compound & case & functional & remark & result \\
\hline
ordinary-density a-SiO2 constructed with a bond-switching algorithm & one Kr atom & r2SCAN on r2SCAN+rVV10 geometries & not checked against measurements; the glass is a bond-switching model & ΔE_sol (free gas → lowest-energy site, negative if exothermic, median over 5 cells) -0.04 eV \\
Al2O3 (amorphous) & one H2 molecule & r2SCAN+rVV10 & not checked against measurements; a learned potential made the glass & ΔE_sol (free gas → lowest-energy site, negative if exothermic, median over 5 cells) 0.08 eV; median of the minimum-energy-site solution energies of 5 cells (ZPVE included, free gas as reference, negative means bound) 0.21 eV \\
Si22C22O33H66 model of organosilicate glass (SiCOH) with a methyl-to-silicon ratio of 1 & one Ar atom & r2SCAN on r2SCAN+rVV10 geometries & not checked against measurements; the glass is a bond-switching model & ΔE_sol (free gas → lowest-energy site, negative if exothermic, median over 5 cells) -0.03 eV \\
Si4O5N2 (amorphous) & one Xe atom & r2SCAN+rVV10 & not checked against measurements; a learned potential made the glass & ΔE_sol (free gas → lowest-energy site, negative if exothermic, median over 5 cells) 0.25 eV; median of the minimum-energy-site solution energies of 5 cells (ZPVE included, free gas as reference, negative means bound) 0.27 eV \\
HfSiO4 (amorphous) & one He atom & r2SCAN+rVV10 & not checked against measurements; a learned potential made the glass & ΔE_sol (free gas → lowest-energy site, negative if exothermic, median over 5 cells) -0.05 eV; median of the minimum-energy-site solution energies of 5 cells (ZPVE included, free gas as reference, negative means bound) -0.04 eV \\
OSG (SiCOH) with two methyl groups per three Si atoms (modeled as Si27C18O45H54) & one Ne atom & r2SCAN on r2SCAN+rVV10 geometries & not checked against measurements; the glass is a bond-switching model & ΔE_sol (free gas → lowest-energy site, negative if exothermic, median over 5 cells) -0.06 eV \\
SiO2 (amorphous, Si:OH = 6:1, model formula Si36O75H6) & one N2 molecule & rev-vdW-DF2 on r2SCAN+rVV10 geometries & not checked against measurements; the glass is a bond-switching model & ΔE_sol (free gas → lowest-energy site, negative if exothermic, median over 5 cells) -0.27 eV \\
sp²-bonded a-BN & one HF molecule & r2SCAN on r2SCAN+rVV10 geometries & not checked against measurements; the glass is a bond-switching model; for the intact gas, which may also react with the glass & ΔE_sol (free gas → lowest-energy site, negative if exothermic, median over 5 cells) -0.48 eV \\
borophosphosilicate glass with three B and two P to 14 Si (modelled as Si28B6P4O75) & one NH3 molecule & PBE0-D3(BJ) on r2SCAN+rVV10 geometries & not checked against measurements; the glass is a bond-switching model; in some cells a structure isn't fully relaxed & ΔE_sol (free gas → lowest-energy site, negative if exothermic, median over 5 cells) -1.00 eV \\
ZrO2 (amorphous) & one Ne atom & PBE0-D3(BJ) on r2SCAN+rVV10 geometries & not checked against measurements; a learned potential made the glass & ΔE_sol (free gas → lowest-energy site, negative if exothermic, median over 5 cells) 0.45 eV \\
amorphous SiCN:H dielectric whose H atomic fraction is 39% (represented by Si36N22C28H54) & one HF molecule & rev-vdW-DF2 on r2SCAN+rVV10 geometries & not checked against measurements; the glass is a bond-switching model; for the intact gas, which may also react with the glass & ΔE_sol (free gas → lowest-energy site, negative if exothermic, median over 5 cells) -0.74 eV \\
amorphous SiOC (9 at.% C, no H, modeled as Si42C10O64) & one NO molecule & PBE0-D3(BJ) on r2SCAN+rVV10 geometries & not checked against measurements; the glass is a bond-switching model; the search can miss sites where the gas takes an electron or reacts & ΔE_sol (free gas → lowest-energy site, negative if exothermic, median over 5 cells) -0.30 eV \\
AlN (amorphous) & one H2O molecule & PBE0-D3(BJ) on r2SCAN+rVV10 geometries & not checked against measurements; a learned potential made the glass; for the intact gas, which may also react with the glass & ΔE_sol (free gas → lowest-energy site, negative if exothermic, median over 5 cells) 0.63 eV \\
Si30C10O55H30 supercell representing OSG (SiCOH) with 1 terminal methyl per 3 Si & one triplet O2 molecule & r2SCAN on r2SCAN+rVV10 geometries & not checked against measurements; the glass is a bond-switching model; the search can miss sites where the gas takes an electron or reacts & ΔE_sol (free gas → lowest-energy site, negative if exothermic, median over 5 cells) -0.08 eV \\
amorphous SiN:H containing 20 at.% hydrogen (modeled as Si44N62H26) & one NH3 molecule & PBE0-D3(BJ) on r2SCAN+rVV10 geometries & not checked against measurements; the glass is a bond-switching model; for the intact gas, which may also react with the glass; in some cells counted from a lower form of the glass & ΔE_sol (free gas → lowest-energy site, negative if exothermic, median over 5 cells) -0.83 eV \\
a-Si:H with C_H = 10 at.% (simulation cell: H12Si108) & one NO molecule & PBE0-D3(BJ) on r2SCAN+rVV10 geometries & not checked against measurements; a learned potential made the glass; the search can miss sites where the gas takes an electron or reacts; for the intact gas, which may also react with the glass; in some cells the gas is partly an ion, which semilocal DFT favours & ΔE_sol (free gas → lowest-energy site, negative if exothermic, median over 5 cells) -0.13 eV \\